Formula, Space group, System, experiment, Theory, Remark, Result
Cr4Fe6PrSi2, C2/m, -, -, DFT-PBE, -, lattice parameter along the a axis 12.17 angstrom; b-axis lattice constant 4.579 angstrom; length of lattice vector c 8.549 angstrom; β (conventional cell) 134.3 degrees
GePd2, P63/mmc, at 6 GPa, "GePd2 (Fe2P type, P-62m) at ambient pressure: density = 10.69 g/cm³ (X-ray density)", DFT-PBE, -, lattice parameter along the a axis 4.286 angstrom; length of lattice vector c 5.577 angstrom; ρ_calc 10.68 g cm⁻³; mean distance to the closest neighbouring atom 2.579 angstrom
FeNiB2, Pmn21, +1% biaxial strain in the (001) plane, -, DFT (LDA), -, lattice parameter along the a axis 3.084 angstrom; b-axis lattice constant 5.103 angstrom; length of lattice vector c 3.872 angstrom; ρ_calc 7.423 g cm⁻³; mean distance to the closest neighbouring atom 1.947 angstrom; minimum first-shell coordination distance d_min of B 1.850 angstrom
Mo3N7W4, P-6m2, "P-6m2 chemical order, 21% hetero-pairs", -, DFT-r2SCAN, -, lattice parameter along the a axis 2.862 angstrom; length of lattice vector c 20.18 angstrom; ρ_calc 13.01 g cm⁻³; mean distance to the closest neighbouring atom 2.171 angstrom
As4LiSn2Tl, I-4, at 3 GPa, -, DFT-PBE, -, lattice parameter along the a axis 6.023 angstrom; length of lattice vector c 11.80 angstrom; ρ_calc 5.805 g cm⁻³; mean distance to the closest neighbouring atom 2.519 angstrom
Mg4Zn3O7, R-3m, -, -, DFT-PBEsol, -, lattice parameter along the a axis 3.003 angstrom; length of lattice vector c 51.17 angstrom; ρ_calc 5.055 g cm⁻³; mean distance to the closest neighbouring atom 2.109 angstrom; minimum first-shell coordination distance d_min of O 2.099 angstrom; maximum distance from O to its first-shell neighbors 2.140 angstrom
F5Fe4O3, Amm2, -2.25% strain applied along the [010] axis, -, DFT-PBE, -, lattice parameter along the a axis 6.112 angstrom; b-axis lattice constant 6.929 angstrom; length of lattice vector c 6.385 angstrom; ρ_calc 4.499 g cm⁻³; mean distance to the closest neighbouring atom 1.949 angstrom; minimum first-shell coordination distance d_min of F 2.024 angstrom
InSe, -, sheet, -, DFT (LDA), -, lattice parameter along the a axis 3.970 angstrom; b-axis lattice constant 10.98 angstrom; mean distance to the closest neighbouring atom 2.626 angstrom; thickness between the outermost atoms 3.352 angstrom; minimum first-shell coordination distance d_min of Se 2.626 angstrom; maximum distance from Se to its first-shell neighbors 2.671 angstrom
Cu2O, Pn-3m, +3% biaxial strain parallel to (111), "unstrained Cu2O (cubic, Pn-3m): a = 4.26 Å; unstrained Cu2O (cuprite, Pn-3m): density = 6.14 g/cm³ (298 K, specific gravity)", DFT-PBE, -, lattice parameter along the a axis 4.316 angstrom; ρ_calc 5.936 g cm⁻³; mean distance to the closest neighbouring atom 1.867 angstrom; minimum first-shell coordination distance d_min of Cu 1.858 angstrom; maximum distance from Cu to its first-shell neighbors 1.875 angstrom; strain perpendicular to the (111) plane -4.987 %
Li2TaNbO6, R-3, at 6 GPa, -, DFT-PBE, -, lattice parameter along the a axis 5.135 angstrom; length of lattice vector c 13.72 angstrom; ρ_calc 6.102 g cm⁻³; mean distance to the closest neighbouring atom 1.958 angstrom; minimum first-shell coordination distance d_min of Li 1.951 angstrom; maximum distance from Li to its first-shell neighbors 1.951 angstrom
CMoNTi, Cm, -, -, DFT-PBEsol, -, lattice parameter along the a axis 5.095 angstrom; b-axis lattice constant 8.852 angstrom; length of lattice vector c 5.640 angstrom; ρ_calc 6.652 g cm⁻³; mean distance to the closest neighbouring atom 2.025 angstrom; β (conventional cell) 90.06 degrees
AuCuCd2Pb2, F222, -, -, DFT-PBE, "doubtful: the k-mesh, or the interpolation on it, may be too coarse", lattice parameter along the a axis 5.360 angstrom; b-axis lattice constant 10.11 angstrom; length of lattice vector c 10.20 angstrom
In2Ga5AlP8, P3m1, +1% uniaxial strain along [1-100], -, DFT-PBEsol, -, lattice parameter along the a axis 3.936 angstrom; length of lattice vector c 25.83 angstrom; ρ_calc 4.114 g cm⁻³; mean distance to the closest neighbouring atom 2.388 angstrom; minimum first-shell coordination distance d_min of P 2.351 angstrom; maximum distance from P to its first-shell neighbors 2.541 angstrom
Hg4S3Te5Zn4, P3m1, +2.4% strain applied along the [1-100] axis, -, DFT-PBEsol, -, lattice parameter along the a axis 4.324 angstrom; length of lattice vector c 28.12 angstrom; ρ_calc 6.676 g cm⁻³; mean distance to the closest neighbouring atom 2.556 angstrom; minimum first-shell coordination distance d_min of Hg 2.518 angstrom; maximum distance from Hg to its first-shell neighbors 2.805 angstrom
In3AlSb4, Cm, Cm order with 42% unlike pairs, -, DFT-r2SCAN, -, lattice parameter along the a axis 29.92 angstrom; b-axis lattice constant 4.576 angstrom; length of lattice vector c 7.902 angstrom; ρ_calc 5.290 g cm⁻³; mean distance to the closest neighbouring atom 2.756 angstrom; β (conventional cell) 94.97 degrees
MgCdS2, P3m1, -, -, DFT (LDA), -, lattice parameter along the a axis 4.029 angstrom; length of lattice vector c 6.506 angstrom; ρ_calc 3.646 g cm⁻³; mean distance to the closest neighbouring atom 2.443 angstrom; minimum first-shell coordination distance d_min of Cd 2.483 angstrom; maximum distance from Cd to its first-shell neighbors 2.494 angstrom